Simulation summary

CaAsO2Cl in P21/m, #11 by GGA-PBEsol → mean electron effective mass 0.76 electron masses